* monoclinic hafnium(IV) oxide, nearest-neighbor V_O–Ti_Hf pair, charge 0, spin 1, on the O site with 3 Hf at a mean 2.08 Å, about C1 symmetry, nucleus: Hf with 7 O at 2.05 to 2.25 Å, 6.19 Å from the atom with the most spin: PBEsol on HSE06 geometries (remark: hardly checked against measurements for such a metal; the isotropic part lacks core polarization) Hf-177 isotropic HFCC 6.00 MHz, ¹⁷⁷Hf anisotropic hyperfine parameter b (A∥ = a + 2b) 0.23 MHz